Calculated properties

formula & system & method & remark & isotropic ³¹P hyperfine coupling constant [MHz] & anisotropic part of the ³¹P hyperfine tensor, (A∥ − a_iso)/2 [MHz] \\
\hline
GaP & V_Ga-H_i pair, charge -1, spin 1/2, about Cs symmetry, nucleus: P with 4 Ga at 2.36 to 2.38 Å, 3.8 Å from the atom with the most spin & HSE & the isotropic part lacks core polarization & 34.3 & 16.0 \\